Computed values

When the Al self-interstitial (Al_{i}) in AlN (charge 0, Cs symmetry, atom: the defect's Al, with 3 N and 6 Al as neighbours) is calculated with HSE06 at r2SCAN's lattice, the Einstein wavenumber ν̃_E in the stiffest direction with the remaining atoms held fixed (supercell of 72 sites, one k-point) is 556 cm-1.
We ran r2SCAN+rVV10 on a bilayer of ZrSSe (S-Zr-Se from the bottom) on ZrS2 in AbC BaC stacking (sites lettered from the bottom, anions in capitals, strained to a common lattice) (remark: not checked against measurements) and found that its stacking energy with respect to AbC AcB is -0.81 meV per unit cell, its interlayer separation measured between the facing planes of atoms is 3.067 Å, its out-of-plane potential difference (top minus bottom, in vacuum) is -68.1 mV, its interlayer shear mode of rigid layers is 15.5 cm-1, its interlayer breathing frequency ω_LB in the rigid-layer model is 36.3 cm-1 and its net electron gain of the top layer from the bottom layer is 0.31 ×10¹² cm⁻².
When SiGe (F-43m) with Zn on 3.12% of the Si sites (7.3×10²⁰ cm⁻³) (ordered alloy, periodic array of neutral dopants, at the undoped r2SCAN lattice) is calculated with DFT-r2SCAN (remark: not checked against measurements), the SOC-induced change in E_VBM − E_F (undoped host, rigid-band approximation, same hole concentration) is 0.056 eV.
When the etch step (*O)2SiF2 + CF3(g) → (*O)SiF2(CF3) + *O• (CF3• breaking the Si-O back bond, from the Si side) on low-temperature quartz SiO2(0001) with 9.7 F per nm² (surface unit cell of 1.44 nm²) is calculated with transition-state theory on r2SCAN+rVV10 (remark: this method missed its lab check on barriers; semilocal DFT tends to lower or remove radicals' barriers), the log10 of the pseudo-first-order rate constant in s⁻¹ per free site, from the gas at 1 Torr and 25 °C is -42.3, the log10 of the pseudo-first-order rate constant in s⁻¹ per free site, from the gas at 1 Torr and 250 °C is -23.6, the log10 of the pseudo-first-order rate constant in s⁻¹ per free site, from the gas at 1 Torr and 600 °C is -13.4, the log10 of the rate coefficient in s⁻¹ for crossing the activation barrier from the adsorbed state, 25 °C is -35.0 and the log10 of the rate coefficient in s⁻¹ for crossing the activation barrier from the adsorbed state, 250 °C is -15.2.
We ran r2SCAN+rVV10 on atomic N adsorbed on fluorinated anatase TiO2(001), with 4.7 terminal F per nm² (θ = 0.78 nm⁻²) (remark: the real surface's reconstruction is left out; a bond of the surface opens) and found that its net atoms-in-molecules (Bader) charge on the adsorbate is -0.39 e, its vacuum energy level shift on adsorption is -0.06 eV and its absolute Hirshfeld spin moment of the adsorbate is 0.50 μ_B.
We ran PBEsol ΔSCF on HSE06 geometries on a Si atom (bonded to 1 H at 1.63 Å, 3 Ge at 2.36 to 2.53 Å and 1 Si at 2.37 Å; bonded to the added H; 6.2 Å into the Si0.5Ge0.5 from the Si0.5Ge0.5/SiO2 interface at the channel's upper face) at interstitial H (charge -1; 7.2 Å into the Si0.5Ge0.5 from the Si0.5Ge0.5/SiO2 interface at the channel's upper face) in a stack of HfO2/SiO2 on Si0.5Ge0.5(001) strained to Si (remark: atoms' shifts narrowly missed their lab check; one small model of the interface; the alloy is an ordered stand-in; the frozen core made Si's shifts 12% too large in test molecules) and found that its Si 2p binding energy shift with respect to the same atom without the defect is -0.36 eV, its initial-state contribution to the Si 2p core-level shift relative to the same atom without the defect is -0.40 eV and its final-state contribution to the Si 2p core-level shift relative to the same atom without the defect is 0.04 eV.
When an ordered monolayer of the alcohol C8H18O (R-OH → RO* + ½ H2, R = octyl) on Ni(111) (clean surface) (areal density 4.81 nm⁻², 1-molecule supercell) is calculated with BEEF-vdW on rev-vdW-DF2 geometries (remark: not checked against measurements; uncertain by about 0.2 μB), the coating-induced spin moment change of the ferromagnetic slab is 0.2 μB per molecule.
When an ordered monolayer of the alkyne C6H10 (R-C≡CH → RCC* + ½ H2, R = butyl) on Ta(110) (clean surface) (areal density 3.72 nm⁻², 2-molecule supercell) is calculated with rev-vdW-DF2 (remark: this kind of calculation missed its lab check; such changes were mostly too negative), the change in work function after coating (Δφ) is -0.91 eV.